clean Si(111)-(2×2) adatom reconstruction, reaction GeH3SiH3(g) → GeH2SiH3* + H* (dissociative adsorption; GeH2SiH3 goes to the Si adatom and H to the Si rest atom) at an adatom and the nearest rest atom (bare Si and bare Si), 1.54 nm² cell by r²SCAN+rVV10 (remark: not checked against measurements) => adsorption energy before reaction (negative if bound) -0.35 eV, reaction energy (from the separated reactants to the product) -2.13 eV
Ge(111), with one H on each top Ge atom, etch step (*Ge)SiH2(OH) + H2O(g) → *GeH + SiH2(OH)2(g) (H2O breaking the last Si-Ge back bond), 1.25 nm² cell by HSE06-D3(BJ)//r²SCAN+rVV10 (remark: not checked against measurements) => adsorption energy before reaction (negative if bound) -0.37 eV, reaction energy (from the separated reactants to the separated products) -0.44 eV, reaction energy (from the separated reactants to the adsorbed products, before desorption) -0.74 eV, desorption energy of the gaseous product 0.30 eV
H-terminated Si0.5Ge0.5(100)-(2×1) with one H per dimer atom, etch step Cl2(g) → Cl (on a further Ge) + Cl (on a further Si), with the surface's Si-Ge parted (the first reaction of Cl2 near the Ge-Si back bond of (*Ge)(*Si)(*SiH)GeH), at a site with one Ge that starts bonded to H at 1.54, Si at 2.40, Si at 2.46 and Ge at 2.44 Å, 1.22 nm² cell by rev-vdW-DF2//r²SCAN+rVV10 (remark: not checked against measurements; one random arrangement of the alloy) => adsorption energy before reaction (negative if bound) -0.34 eV, reaction energy (from the separated reactants to the product) -2.95 eV
(101) surface of α-cristobalite SiO2 with 4.9 Q³ silanols per nm², reaction O-H* + B(OMe)3 → O-B(OMe)2* + MeOH (first ligand exchange), 1.63 nm² cell by r²SCAN+rVV10 (remark: not checked against measurements) => adsorption energy before reaction (negative if bound) -0.95 eV, reaction energy (from the separated reactants to the separated products) -0.40 eV, reaction energy (from the separated reactants to the adsorbed products, before desorption) -0.80 eV, desorption energy of the gaseous product 0.40 eV
hydrogen-terminated GaN(0001) surface, reaction SiH2Cl2(g) + H* → SiH2Cl* + HCl(g) (exchange with a surface group; the molecule's Cl atom bonds to the surface group's H atom, and the rest of the molecule stays on the surface) at a surface Ga atom, H on three top atoms in four, 1.05 nm² cell by r²SCAN+rVV10 (remark: not checked against measurements) => adsorption energy before reaction (negative if bound) -0.71 eV, reaction energy (from the separated reactants to the separated products) 0.73 eV, reaction energy (from the separated reactants to the adsorbed products, before desorption) -0.16 eV, desorption energy of the gaseous product 0.90 eV
β-Si3N4(0001) with 6.0 OH and 6.0 NH per nm², etch step (*N)2(*NH)SiF + HCl(g) → (*N)(*NH)SiClF + *NH (HCl breaking the Si-N back bond (to *N)), 1.50 nm² cell by RPBE//r²SCAN+rVV10 (remark: not checked against measurements; the surface is metastable, as it has a lower form) => adsorption energy before reaction (negative if bound) -0.03 eV
hydroxylated α-Al2O3(0001), with 15.3 bridging OH per nm², reaction O-H* + Nb(OEt)5 → O-Nb(OEt)4* + EtOH (first ligand exchange), 1.37 nm² cell by r²SCAN+rVV10 (remark: not checked against measurements) => adsorption energy before reaction (negative if bound) -2.02 eV, reaction energy (from the separated reactants to the separated products) -0.40 eV, reaction energy (from the separated reactants to the separated products, at the best site found) -1.24 eV, reaction energy (from the separated reactants to the adsorbed products, before desorption) -1.99 eV, desorption energy of the gaseous product 1.59 eV
H-covered InN(0001) surface with (2×2) periodicity and N adatoms, reaction Al(CH3)3(g) + H* → Al(CH3)2* + CH4(g) (exchange with a surface group; the molecule's C atom bonds to the surface group's H atom, and the rest of the molecule stays on the surface) at a surface N adatom, 1.30 nm² cell by HSE06-D3(BJ)//r²SCAN+rVV10 (remark: not checked against measurements) => adsorption energy before reaction (negative if bound) -2.18 eV, reaction energy (from the separated reactants to the separated products) -1.38 eV, reaction energy (from the separated reactants to the adsorbed products, before desorption) -1.66 eV, desorption energy of the gaseous product 0.28 eV